Calculated properties

* amorphous SiO2 with 4.1 OH/nm², reaction C11H19O2* + H2O → Hthd + OH* at a full inhibitor layer of 2,2,6,6-tetramethyl-3,5-heptanedione (enol) (bound by Hthd + OH* → C11H19O2* + H2O; 1.4 per nm²), 1.45 nm² cell, gas at 10 Pa: transition-state theory on r²SCAN+rVV10 (remark: this method missed its lab check on layers' densities and losses; one patch of a glass that a learned potential made; the reference surface relaxed to a lower form; the slab has a lower form) activation energy for reaction out of the adsorbed state from the Arrhenius equation at 250 °C 1.13 eV, log10(A / s⁻¹) for the reaction from the adsorbed state at 250 °C 11.2, log10 of the first-order rate constant for reaction of the adsorbed species, in s⁻¹, at 250 °C 0.3, log10(k_rev/s⁻¹) at 250 °C 1.7, activation energy from the local Arrhenius slope for gaseous product desorption at 250 °C 0.59 eV, log10 of the pre-exponential factor for product desorption in s⁻¹ at 250 °C 18.2